According to r2SCAN+rVV10//rev-vdW-DF2, IrF<sub>6</sub>(a) → IrF<sub>5</sub>(a) + F(a) on the Ir(211) surface with a preadsorbed hydrogen density of 5.5 atoms/nm² (1.09 nm² cell) (remark: the same calculation in rev-vdW-DF2 missed its lab check on clean surfaces' barriers) has an E<sub>a</sub> from the adsorbed reactant of 0.14 eV and a transition-state level on the energy profile, with the gas-phase reactant as zero of -2.40 eV.

At the r2SCAN+rVV10 level, lanthanum and phosphorus co-doped HfO<sub>2</sub>, monoclinic P21/c polymorph, 6.25% and 6.25% of cation sites respectively (stress-free, one quasi-random Hf28La2P2O64 cell) shows a ρ of 9.357 g cm⁻³ and an ω<sub>eff</sub> of the polar phonons of 326 1/cm.

According to RPBE//r2SCAN+rVV10, the removal of one surface atom as ZrF4(g) on rearranged form of bare monoclinic ZrO2(001), after replacing 8.4 O per nm² by 2 F each (1.07 nm² cell) (remark: not checked against measurements; a rebuilt layer, which a real surface needn't reach; an upper bound) has a removal energy at the easiest site found, with any ligands taken from the surface of 0.37 eV.

According to r2SCAN, the Mn_Ru + O_i defect complex in Ru (space group P6<sub>3</sub>/mmc) (96-site supercell, 1.77 Å apart, sharing no host neighbours, O beside 3 Ru) has a relaxation volume difference ΔΩ<sub>rel</sub> (pair minus sum of isolated defects) of -2.0 Å³, a maximum host-atom displacement of 0.19 Å, a net Bader charge of manganese of 0.81 e, a closest Mn-Ru contact of 2.42 Å, a displacement of Mn from the ideal lattice site of 0.39 Å and a net Bader charge of oxygen of -0.99 e.

At the RPBE//rev-vdW-DF2 level, Al(CH3CH(CH2)CH3)3I adsorbed on Al/Cu-terminated η2-CuAl(001) (axes b < c < a) (remark: the same calculation in rev-vdW-DF2 missed its lab check) shows a formation energy referenced to solid Al and gas-phase CH<sub>4</sub>, HI and H<sub>2</sub> of 8.40 eV.

According to rev-vdW-DF2//r2SCAN+rVV10, the ligand transfer O* + PCl3 → O-PCl2* + Cl*, which hands Cl to a top Al atom (originally bonded to 3 O) on adsorbate-free α-Al<sub>2</sub>O<sub>3</sub>(0001) (1.37 nm² cell) (remark: not checked against measurements; other bonds change too) has a reaction energy from the separated reactants to the product of -4.49 eV.

At the r2SCAN level, an In atom (with a share of the trapped electrons; neighbours O at 2.09, 2.14, 2.15 and 2.20 Å; nearest metal In at 2.77 Å; 5.42 Å from the defect) at interstitial H (charge -1; as a hydroxyl; nearest metals Ga at 2.5 Å, Ga at 2.5 Å, In at 2.6 Å, In at 2.7 Å and In at 2.8 Å) in amorphous In-Ga-Zn-O (In:Ga:Zn = 4:1:1) (remark: not checked against measurements; a learned potential made the glass; the structure isn't a minimum in HSE06; metals trap two of the electrons, and in HSE06 such forms are almost never as stable as charge +1; without the cell's charged background, about 0.2 eV higher per unit of positive charge; with the core hole its sign may differ) shows an initial-state In 1s binding energy relative to the average for indium in the defect-free film of 0.22 eV and an initial-state indium 1s core-electron binding energy minus that of the same atom without the defect of -0.12 eV.

At the r2SCAN with half a core hole level, an O atom (neighbours Ga at 1.86 Å (which has 4 O), Ga at 1.87 Å (4 O), In at 2.17 Å (5 O); 2.55 Å from the defect) at an O vacancy (charge +2; the missing O was bonded to 3 In and 1 Ga; nearest metals In at 2.0 Å, In at 2.2 Å, Ga at 2.4 Å, In at 2.8 Å and Zn at 3.6 Å) in amorphous InGaZnO4 of low density (4.75 g/cm³) (1 eV broadening, energy scale calibrated to ZnO's measured peak) (remark: such values missed their lab check; a learned potential made the glass; includes a lasting rearrangement of the glass) shows an O K-edge absorption onset at a cross section of 0.25 Mb of 532.38 eV, a center of gravity of the O K-edge absorption from 528 to 548 eV of 538.90 eV, a photon energy of the 1st of 3 absorption maxima at the oxygen K edge of 534.8 eV, an O K-edge absorption peak energy (2nd of 3 peaks) of 537.8 eV and an energy position of peak 3 of 3 in the O K-edge absorption spectrum of 543.5 eV.